Simulation summary

compound & space group & case & method & remark & RPBE transition-state energy for CO2 dissociation [eV] \\
\hline
ordered RhIn0.5Al0.5 & Fm-3m, #225 & (110) facet & RPBE & on (110), C nearest to Rh, O to Al, at a higher saddle than the lowest, with the bond at 1.22 Å & 0.61 \\